Simulation summary

At the HSE06+D3 level, CSe2 (space group P42/mnm) (at 4 GPa) shows a calculated direct band gap of 2.281 eV.
At the HSE12 level, CCl3F3Si (space group C2/m) (at 1.5 GPa) shows a calculated direct band gap of 8.274 eV.
At the r2SCAN meta-GGA level, lanthanum hafnate (space group C2/m) shows a calculated direct band gap of 4.758 eV.
According to HSE12, ilmenite-type zinc metasilicate (space group R-3) (+2% equibiaxial strain in (10-10)) has a calculated direct band gap of 6.294 eV.
At the r2SCAN+D3(BJ) level, C52H62Si2 (space group P-1) (at 3 GPa) shows a calculated direct band gap of 0.564 eV.
According to mBJ, AlLaO<sub>5</sub>Ti (space group C2/c) (+3% equibiaxial strain in (001)) has a calculated direct band gap of 3.956 eV.
At the HSE06+D3(BJ) level, Se<sub>10</sub>SnTi<sub>4</sub> (space group P-3m1) (remark: doubtful) shows a calculated direct band gap of 0.777 eV.
At the DFT (PBEsol) level, BeMg<sub>5</sub>NiO<sub>8</sub> (space group Immm) shows a calculated direct band gap of 1.493 eV.
At the MS2 level, AgCu<sub>2</sub>PSe<sub>4</sub> (space group I-42m) shows a calculated direct band gap of 0.525 eV.
According to QSGW, BrClIn<sub>2</sub>O<sub>2</sub> (space group Pmm2) has a calculated direct band gap of 5.037 eV.
At the vdW-DF-cx level, XeF3 (space group P21/c) shows a calculated direct band gap of 3.147 eV.
At the HSEsol+SOC level, TlSe-type In<sub>0.5</sub>Ga<sub>0.5</sub>Se (space group I4/mcm) (+3.6% equibiaxial strain in (001)) (remark: doubtful: the gap is so narrow that the bands may be crossed or inverted) shows a calculated direct band gap of 0.286 eV.